Simulation summary

tetragonal NbLaO$_{4}$ (biaxially strained by +2% in the (001) plane, cell otherwise fixed) was studied in DFT (PBE) (remark: doubtful), where its harmonic average of the effective mass of holes over crystal directions equals 2.432 m₀.